Computed values

When Rb2CuTaSe4 (Fddd, #70) (at a temperature of 300 K) is calculated with r2SCAN+rVV10, the phononic part of the thermal conductivity for heat flow along the crystallographic a axis is 1.3 W m⁻¹ K⁻¹, the lattice contribution to the b-axis thermal conductivity is 0.57 W m⁻¹ K⁻¹ and the κph ∥ c is 0.36 W m⁻¹ K⁻¹.

When WMo3 (Fm-3m) is calculated with r2SCAN meta-GGA, the volume is 15.7 Å3/atom.